First-principles data

formula  system  functional  remark  result
cation–anion co-doped tetragonal Hf0.5Zr0.5O2 (P42/nmc) with Y on 6.25% of cation sites and H on 3.12% of anion sites  stress-free, one quasi-random Hf15Zr15Y2O62H2 cell  r²SCAN+rVV10  -  effective coordination number of oxygen 3.4; mean bond length around O 2.153 Å; effective coordination number of hydrogen 2.8; mean bond length around H 2.122 Å
Ga/V co-doped orthorhombic Pbcn HfO2 with 9.38% Ga and 9.38% V on the cation sites  stress-free, one quasi-random Hf26Ga3V3O64 cell  r²SCAN+rVV10  -  effective coordination number of oxygen 2.7; mean bond length around O 2.024 Å
polar Pca2₁ Hf0.5Zr0.5O2 containing Ho on 18.8% of cation sites together with compensating O-site vacancies on 4.69% of O sites  stress-free, one quasi-random Hf13Zr13Ho6O61 cell  r²SCAN+rVV10  the polar phase is strongly distorted; a more distorted form of the stress-free polar phase is lower  effective coordination number of oxygen 3.4; mean bond length around O 2.150 Å